Computed values

Formula & Space group & Case & Method & Remark & Result \\
\hline
FeSb & P63/mmc & - & DFT-PBE & not the ground state & density of states within about 0.2 eV of the Fermi level 0.994 states/eV per atom; mean Fermi velocity 2.874 10⁵ m/s; spin polarisation near the Fermi level -45.77 %; largest spin moment on one atom 1.414 μB \\
δ-TiH$_{2}$ & Fm$\bar{3}$m, #225 & - & PW91 & - & density of states within about 0.2 eV of the Fermi level 0.586 states/eV per atom; mean Fermi velocity 1.922 10⁵ m/s \\
Y2C & R-3m & +4.5% biaxial strain in the (0001) plane & DFT (LDA) & - & density of states within about 0.2 eV of the Fermi level 1.116 states/eV per atom; mean Fermi velocity 1.901 10⁵ m/s; energy relative to the unstrained cell 51.09 meV/atom; mean in-plane stress, positive in tension 7.610 GPa \\
ScC2 & P6/mmm & on the lattice of ScB2 & WC & - & density of states within about 0.2 eV of the Fermi level 0.515 states/eV per atom; mean Fermi velocity 5.752 10⁵ m/s \\
O1-LiTiS$_{2}$ & - & biaxial ε$_{∥}$ = -0.8%, (11$\bar{2}$0) plane & DFT (r2SCAN) & - & density of states within about 0.2 eV of the Fermi level 0.530 states/eV per atom; mean Fermi velocity 3.608 10⁵ m/s; Drude plasma energy (mean over directions) 3.762 eV; resistivity times mean free path, ρλ (mean over directions) 14.65 10⁻¹⁶ Ω m²; energy relative to the unstrained cell 0.989 meV/atom; mean in-plane stress, positive in tension -1.286 GPa \\
TaC & P-62m & on the lattice of TaN & DFT-PBE & - & density of states within about 0.2 eV of the Fermi level 0.651 states/eV per atom \\
Zr$_{2}$Ir & I4/mcm, #140 & - & DFT (LDA) & - & density of states within about 0.2 eV of the Fermi level 1.191 states/eV per atom \\
rock-salt YAs & - & - & DFT (r2SCAN) & - & density of states within about 0.2 eV of the Fermi level 0.078 states/eV per atom; shear modulus (Hill average) 57.45 GPa; Young's modulus (Hill average) 139.6 GPa; elastic constant C11 190.3 GPa; elastic constant C12 27.39 GPa; elastic constant C44 45.33 GPa \\